Calculated properties

Q: What does rev-vdW-DF2 give for SiBr4 [P21/c]?
A: The harmonic average of the effective mass of holes over crystal directions is 2.668 m0.

Q: What does DFT-PBE give for monoclinic ordered Hg0.5Zn0.5Ga2S4 [C2]?
A: The harmonic average of the effective mass of holes over crystal directions is 0.478 m0.

Task: estimate the optB88-vdW result for trigonal ordered Cd0.5Zn0.5Se [P3m1].
Answer: harmonic average of the effective mass of holes over crystal directions 0.198 m0

Q: What does DFT-PBEsol give for cubic potassium hexabromoselenate (K2SeBr6) [Fm-3m] (+1% equibiaxial strain in (001), other strain components zero) (remark: doubtful)?
A: The harmonic average of the effective mass of holes over crystal directions is 0.982 m0.